First-principles data

- simple cubic Sn: PBEsol average band velocity magnitude at E_F 13.45 10⁵ m/s, polycrystalline shear modulus in the Voigt-Reuss-Hill approximation 13.63 GPa, aggregate Young's modulus Y (VRH) 37.74 GPa, single-crystal elastic constant C11 127.7 GPa, single-crystal elastic constant C12 17.66 GPa, single-crystal elastic constant C44 2.37 GPa [experiment: Sn (I41/amd): Young's modulus = 49.9 GPa (cast); Sn (β, I41/amd): shear modulus = 18 GPa]
- TaN (P6_3mc, No. 186): PBEsol (remark: doubtful) average band velocity magnitude at E_F 3.218 10⁵ m/s
- GeSe2 (P-3m1, No. 164): LDA (remark: doubtful) average band velocity magnitude at E_F 3.466 10⁵ m/s
- NbP (P-6m2, No. 187): WC average band velocity magnitude at E_F 3.229 10⁵ m/s
- CoFe (Pm-3m, No. 221): PBEsol average band velocity magnitude at E_F 3.319 10⁵ m/s, spin polarization near E_F -64.69 %, maximum local spin moment 2.682 μB, total-energy difference E − E_Cmmm -41.01 meV atom⁻¹ [experiment: ordered moment = 2.9 μB (for Fe, ordered alloy, neutron diffraction and magnetometer)]
- TiS (P-6m2, No. 187): PBEsol average band velocity magnitude at E_F 2.178 10⁵ m/s
- InSb (P4/mmm), on the lattice of BiSb: r2SCAN+rVV10 (remark: doubtful) average band velocity magnitude at E_F 10.18 10⁵ m/s
- AuAlO2 (P4/mmm, No. 123): LDA average band velocity magnitude at E_F 2.217 10⁵ m/s
- HgPbBi2 (P3m1): LDA (VWN) (remark: doubtful) average band velocity magnitude at E_F 4.162 10⁵ m/s
- CsCl-type IrAl: r2SCAN average band velocity magnitude at E_F 5.046 10⁵ m/s, intraband plasma frequency ω_p (isotropic average) 4.317 eV, ρ_0λ averaged over transport directions 24.51 10⁻¹⁶ Ω m²
- Mn2STe (R-3m, No. 166), -1.2% uniaxial strain parallel to [0001]: PBEsol average band velocity magnitude at E_F 2.349 10⁵ m/s, maximum local spin moment 3.652 μB, strain energy E_s 0.588 meV atom⁻¹, tension-positive uniaxial stress -0.829 GPa
- NiAl2 (P-3m1, No. 164), under biaxial strain of +1% in the (0001) plane: LDA (remark: doubtful) average band velocity magnitude at E_F 5.789 10⁵ m/s
- HfTiSi2 (Cmmm, No. 65): PW91 (remark: doubtful) average band velocity magnitude at E_F 3.899 10⁵ m/s
- DySnPBr (R3m, No. 160): r2SCAN+rVV10 average band velocity magnitude at E_F 1.339 10⁵ m/s, maximum local spin moment 4.350 μB
- TaZrSi2 (R-3m, No. 166), under biaxial strain of +2% in the (0001) plane: PW91 (remark: doubtful) average band velocity magnitude at E_F 5.232 10⁵ m/s
- Heusler FeCo2In, at p = 9 GPa: PBEsol average band velocity magnitude at E_F 5.847 10⁵ m/s, maximum local spin moment 2.759 μB
- BeCo2Ge (Fm-3m, No. 225): PBEsol average band velocity magnitude at E_F 2.926 10⁵ m/s
- SmNd (P6_3/mmc, No. 194): PBEsol (remark: doubtful) average band velocity magnitude at E_F 0.582 10⁵ m/s
- W2MnFe (P4/mmm, No. 123): LAK (remark: doubtful) average band velocity magnitude at E_F 3.907 10⁵ m/s
- B2 ZrRu, at p = 8 GPa: PBEsol (remark: doubtful) average band velocity magnitude at E_F 6.731 10⁵ m/s
- VTaSi2 (Cmmm, No. 65): PBEsol average band velocity magnitude at E_F 5.117 10⁵ m/s
- CuI2 (P4/mmm, No. 123): LDA average band velocity magnitude at E_F 6.435 10⁵ m/s, single-crystal elastic constant C11 103.8 GPa, single-crystal elastic constant C12 39.31 GPa, single-crystal elastic constant C13 1.82 GPa, single-crystal elastic constant C33 12.13 GPa, single-crystal elastic constant C44 -1.70 GPa
- SnZnS2 (P4/mmm): PBEsol (remark: doubtful) average band velocity magnitude at E_F 7.853 10⁵ m/s
- InCuOTe (Pmm2, No. 25), in the ScCuOTe lattice: WC average band velocity magnitude at E_F 2.780 10⁵ m/s